Calculated properties

[HSE06] Bi1 I1 O2 Sn1 (Cmcm, no. 63): formation energy = -1.01 eV per atom